Relaxed structures from a DFT study of the reaction SiH3CH3* → CH3* + SiH3* on Si-terminated TaSi2(10-12) precovered with 7.9 CH3O per nm²

They can include metastable forms and reference structures, such as a clean host or a free molecule. Learned potentials proposed many of the starting structures, and made any amorphous part.

A slab (C12H36O12Si60Ta27), relaxed in rev-vdW-DF2 with the first 45 atoms held:
147
Lattice="14.3049 0 0 -4.6427 10.6756 0 0 0 25" pbc="T T F"
Si 10.787 1.638 6
Si 6.519 2.264 6.038
Si -0.298 5.197 6
Si 9.74 5.822 6.038
Si 2.923 8.755 6
Si -1.344 9.381 6.038
Si 13.721 0.529 6.488
Si 2.636 4.087 6.488
Si 5.857 7.646 6.488
Ta 8.317 0.564 6.88
Si 4.068 1.101 6.86
Ta 11.538 4.123 6.88
Si 7.289 4.66 6.86
Ta 0.454 7.681 6.88
Si 10.509 8.218 6.86
Ta 0.257 3.004 7.31
Ta 3.478 6.563 7.31
Ta 6.698 10.121 7.31
Ta 1.67 0.107 7.74
Ta 4.891 3.665 7.74
Ta 8.112 7.224 7.74
Si 9.069 3.049 7.759
Si -2.015 6.607 7.759
Si 1.205 10.166 7.759
Si 12.182 1.921 8.132
Si 1.098 5.48 8.132
Si 4.319 9.038 8.132
Si 6.761 2.045 8.581
Si 2.493 2.671 8.62
Si 9.981 5.604 8.581
Si 5.714 6.229 8.62
Si -1.103 9.162 8.581
Si 8.935 9.788 8.62
Si 9.695 0.936 9.069
Si -1.389 4.494 9.069
Si 1.831 8.053 9.069
Si 0.042 1.508 9.442
Si 3.263 5.067 9.442
Si 6.483 8.625 9.442
Ta 4.291 0.971 9.461
Ta 7.512 4.53 9.461
Ta 10.733 8.088 9.461
Ta 10.536 3.411 9.891
Ta -0.548 6.97 9.891
Ta 2.672 10.528 9.891
Ta 11.951 0.515 10.324
Si 5.087 3.491 10.328
Ta 0.846 4.07 10.275
Si 8.227 7.015 10.325
Si -2.811 10.567 10.318
Ta 4.097 7.653 10.364
Si 8.161 2.297 10.691
Si 11.387 5.874 10.694
Si 0.279 9.432 10.671
Si 12.77 3.093 11.146
Si 2.718 2.466 11.211
Si 1.721 6.628 11.159
Si 9.171 9.598 11.238
Si 4.911 10.225 11.193
Si 5.879 6.06 11.413
Si 5.647 1.39 11.739
Si 8.909 4.926 11.673
Si -2.248 8.467 11.796
Ta 0.311 1.467 11.941
Ta 3.466 4.899 12.023
Ta 6.766 8.58 11.955
Si 10.271 1.919 12.059
Si -0.744 5.466 12.076
Si 2.432 8.997 12.057
Ta 3.312 0.268 12.383
Ta 9.725 7.355 12.4
Ta 6.618 3.762 12.46
Ta 11.174 4.403 12.806
Ta 0.019 7.933 12.823
Ta 7.88 0.803 12.861
Si 12.331 0.812 12.904
Si 1.05 3.829 12.894
Si 4.466 8.453 13.151
Si 4.187 2.85 13.343
Si 7.395 6.375 13.334
Si -3.674 10.042 13.257
Si 0.889 10.211 13.429
Si 1.622 6.082 13.54
Si 8.845 3.263 13.67
Si -2.331 6.667 13.674
O 7.206 9.995 13.668
Si -1.141 3.043 13.806
Si 4.015 6.318 14.09
O 3.335 1.645 14.275
O 5.591 3.173 14.361
O 10.595 7.412 14.496
O 6.511 0.315 14.648
O 8.731 1.788 14.702
O 9.907 4.209 14.694
O -1.071 7.366 14.678
O 6.573 6.249 14.853
O -3.867 9.929 14.943
H 10.754 1.377 15.046
C 7.293 9.556 15.023
H 8.183 8.926 15.133
H 6.388 8.97 15.243
H 4.985 10.67 15.194
H 0.958 1.306 15.339
C 9.759 1.067 15.399
O -0.939 2.894 15.495
C 3.567 1.264 15.635
H 2.825 9.392 15.599
C 5.951 3.315 15.734
O 3.879 5.945 15.735
H 9.306 6.404 15.743
H 7.364 10.416 15.705
H 3.018 0.336 15.822
C 0.542 0.384 15.771
H 4.633 1.087 15.814
H 6.889 3.882 15.768
C 10.076 7.179 15.796
C 2.254 10.3 15.847
H 13.774 0.557 15.919
C -1.123 8.023 15.945
H 0.866 3.807 16.034
C 10.305 3.946 16.049
H -0.55 4.896 15.986
H -1.93 8.772 15.956
H 11.081 3.173 16.088
H -0.152 8.51 16.103
H 6.122 2.329 16.188
C -0.222 3.868 16.237
C 6.896 6.372 16.221
H 9.661 8.12 16.182
H 3.2 2.057 16.308
H 5.167 3.867 16.275
H 1.353 10.022 16.417
H 7.508 0.305 16.454
H 9.674 1.256 16.482
H 10.729 4.867 16.465
H 7.66 5.636 16.533
H 10.875 6.855 16.479
H 2.339 7.12 16.506
H 7.268 7.377 16.478
H 9.423 3.651 16.641
C 3.39 6.845 16.714
H -1.285 7.274 16.739
H 1.002 0.193 16.758
H 5.981 6.173 16.796
H 3.994 7.771 16.755
H -0.394 3.686 17.31
H 3.442 6.348 17.697
